Simulation summary

amorphous WO3 with 4.1 OH per nm² (a model of tungsten's native oxide), inhibitor layer of pyridine (bound by pyridine + H* → C5H6N*), 1.46 nm² cell by HSE06-D3(BJ)//r²SCAN+rVV10 (remark: r2SCAN+rVV10 missed its lab check on layers' densities and losses; one more molecule would fit; one patch of a glass that a learned potential made; this layer may not form) -> mean reaction energy of the molecules added between 0.7 and 1.4 per nm² -1.09 eV, mean reaction energy of the molecules added between 1.4 and 2 per nm² -0.94 eV
adsorbate-free Cu2O(111), ordered monolayer of the carboxylic acid C12H24O3 (R-COOH → RCOO* + H*, R = 11-hydroxyundecyl, H* on a surface anion) by BEEF-vdW on rev-vdW-DF2 geometries (remark: not checked against measurements; a non-stoichiometric surface may be more stable; a small difference, which magnifies errors; at one density or more, not every molecule is bonded to the surface; at one density or more, protons moved, so the layer isn't quite the equation's product; at one density or more, includes a rearrangement of the surface) -> incremental reaction energy per added molecule (3.23 → 4.84 nm⁻², negative if exothermic) -1.3 eV
Ru(0001) (clean surface), inhibitor layer of HCOOH (bound by HCOOH → CHO2* + ½ H2), in-plane cell area 1.57 nm² by RPBE//r²SCAN+rVV10 (remark: r2SCAN+rVV10 missed its lab check on layers' densities and losses) -> mean reaction energy of the molecules added between 0 and 0.6 per nm² -0.58 eV, mean reaction energy of the molecules added between 0.6 and 1.3 per nm² -0.52 eV, mean reaction energy of the molecules added between 1.3 and 2.5 per nm² -0.53 eV, mean reaction energy of the molecules added between 2.5 and 3.2 per nm² -0.54 eV, mean reaction energy of the molecules added between 3.2 and 4.4 per nm² -0.38 eV, mean reaction energy of the molecules added between 4.4 and 5.1 per nm² -0.47 eV
a-Al2O3 with a surface OH coverage of 7.2 per nm², inhibitor layer of benzenethiol (bound by PhSH + OH* → C6H5S* + H2O), in-plane cell area 1.11 nm² by r²SCAN+rVV10 (remark: this method missed its lab check on layers' densities and losses; one patch of a glass that a learned potential made; the slab has a lower form) -> mean reaction energy of the molecules added between 0 and 0.9 per nm² -0.19 eV, mean reaction energy of the molecules added between 0.9 and 1.8 per nm² -0.07 eV
adsorbate-free Cu(111) surface, ordered monolayer of the thiol C12H26S (R-SH → RS* + ½ H2, R = dodecyl) by optB88-vdW on rev-vdW-DF2 geometries (remark: not checked against measurements; without the metal adatoms that real thiolates bind; a small difference, which magnifies errors) -> incremental reaction energy per added molecule (3.64 → 4.55 nm⁻², negative if exothermic) -2.4 eV, incremental reaction energy per added molecule (4.55 → 5.21 nm⁻², negative if exothermic) -2.4 eV
adsorbate-free Mo(110) surface, ordered monolayer of the alkyne C14H26 (R-C≡CH → RCC* + ½ H2, R = dodecyl) by BEEF-vdW on rev-vdW-DF2 geometries (remark: not checked against measurements; a small difference, which magnifies errors) -> incremental reaction energy per added molecule (3.58 → 4.09 nm⁻², negative if exothermic) -3.0 eV, incremental reaction energy per added molecule (4.09 → 4.77 nm⁻², negative if exothermic) -3.3 eV
clean (-111) surface of monoclinic HfO2, ordered monolayer of the carboxylic acid C7H6O2 (R-COOH → RCOO* + H*, R = phenyl, H* on a surface anion) by rev-vdW-DF2 (remark: not checked against measurements; a small difference, which magnifies errors) -> incremental reaction energy per added molecule (2.29 → 4.58 nm⁻², negative if exothermic) -2.0 eV
adsorbate-free W(110) surface, ordered monolayer of the sulfonic acid C8H18O3S (R-SO3H → RSO3* + ½ H2, R = octyl) by optB88-vdW on rev-vdW-DF2 geometries (remark: not checked against measurements; a small difference, which magnifies errors) -> incremental reaction energy per added molecule (3.54 → 4.04 nm⁻², negative if exothermic) -4.0 eV, incremental reaction energy per added molecule (4.04 → 4.72 nm⁻², negative if exothermic) -4.0 eV
a-SiO2 with a surface OH coverage of 4.1 per nm², inhibitor layer of 1,2,4-triazole (bound by triazole + OH* → C2H2N3* + H2O), in-plane cell area 1.45 nm² by optB88-vdW//r²SCAN+rVV10 (remark: r2SCAN+rVV10 missed its lab check on layers' densities and losses; one patch of a glass that a learned potential made; the slab has a lower form; this layer may not form) -> mean reaction energy of the molecules added between 0 and 0.7 per nm² -0.01 eV, mean reaction energy of the molecules added between 0.7 and 1.4 per nm² 0.56 eV, mean reaction energy of the molecules added between 1.4 and 2.1 per nm² 0.22 eV, mean reaction energy of the molecules added between 2.1 and 2.8 per nm² 0.56 eV
a-Si3N4 with 4.3 NH2/nm² and 4.3 NH/nm², inhibitor layer of acetylacetone (enol) (bound by Hacac + NH2* → C5H7O2* + NH3), in-plane cell area 1.16 nm² by optB88-vdW//r²SCAN+rVV10 (remark: r2SCAN+rVV10 missed its lab check on layers' densities and losses; one patch of a glass that a learned potential made; the slab has a lower form; this layer may not form) -> mean reaction energy of the molecules added between 0 and 0.9 per nm² -0.56 eV, mean reaction energy of the molecules added between 0.9 and 1.7 per nm² -0.41 eV, mean reaction energy of the molecules added between 1.7 and 2.6 per nm² -0.57 eV, mean reaction energy of the molecules added between 2.6 and 3.4 per nm² -0.23 eV, mean reaction energy of the molecules added between 3.4 and 4.3 per nm² 1.78 eV
bare Ag(111), ordered monolayer of the thiol C10H5F17S (R-SH → RS* + ½ H2, R = 1H,1H,2H,2H-perfluorodecyl) by optB88-vdW on rev-vdW-DF2 geometries (remark: not checked against measurements; without the metal adatoms that real thiolates bind; a small difference, which magnifies errors) -> incremental reaction energy per added molecule (2.32 → 2.78 nm⁻², negative if exothermic) -2.0 eV, incremental reaction energy per added molecule (2.78 → 3.47 nm⁻², negative if exothermic) -2.1 eV
TiN(100) (clean surface), inhibitor layer of HCOOH (bound by HCOOH → CHO2* + ½ H2), in-plane cell area 1.78 nm² by rev-vdW-DF2//r²SCAN+rVV10 (remark: r2SCAN+rVV10 missed its lab check on layers' densities and losses; its electronic state is in doubt) -> mean reaction energy of the molecules added between 3.9 and 4.5 per nm² -2.18 eV, mean reaction energy of the molecules added between 4.5 and 5 per nm² -2.16 eV, mean reaction energy of the molecules added between 5 and 5.6 per nm² -2.05 eV, mean reaction energy of the molecules added between 5.6 and 6.2 per nm² 0.01 eV
bare rutile TiO2(110), ordered monolayer of the thiol C18H38S (R-SH → RS* + H*, R = octadecyl, H* on a surface anion) by BEEF-vdW on rev-vdW-DF2 geometries (remark: not checked against measurements; sensitive to the slab's thickness; a small difference, which magnifies errors; at one density or more, protons moved, so the layer isn't quite the equation's product) -> incremental reaction energy per added molecule (2.61 → 3.49 nm⁻², negative if exothermic) -1.3 eV